First-principles data

Mo2Co3Pt2Ni (I-4m2)
functional: HSE06
magnetic moment: 0.6 μB per atom

BaFe2Sb4O14 (C2/c)
functional: rev-vdW-DF2
remark: doubtful: it includes the strain energy of another functional's geometry
formation energy: -1.4 eV per atom

cubic PbU (Pm-3m)
functional: HSE03
magnetic moment: 1.9 μB per atom

rhombohedral BiSbSeTe2 (R3m)
functional: r²SCAN+D3(BJ)
hole mass (harmonic mean over directions): 0.229 m_e
shear modulus (Hill average): 20.31 GPa
Young's modulus (Hill average): 50.30 GPa
elastic constant C11: 79.22 GPa
elastic constant C12: 20.65 GPa